DFT results

| Crystal | Functional | Remark | Thermochemical threshold at 0 K [eV] |
|---|---|---|---|
| gas-phase reaction e + TeCl(SH) → SH⁺ + TeCl + 2e | PBE0-D3(BJ)//ωB97X-D3(BJ) | not checked against measurements | 12.63 |
| dissociative (e,2e) ionization of gas-phase In(OH₂) to H₂O⁺ and neutral In | PBE0-D3(BJ)//ωB97X-D3(BJ) | not checked against measurements | 12.54 |
| gas-phase reaction e + Al(SiH₃)Cl₂ → SiH₃⁺ + AlCl₂ + 2e | B2GP-PLYP-D3(BJ)//ωB97X-D3(BJ) | not checked against measurements | 10.99 |
| gas-phase dissociative ionization e⁻ + MnCp → Mn⁺ + Cp + 2 e⁻ | CCSD(T)//ωB97X-D3(BJ) | not checked against measurements | 9.94 |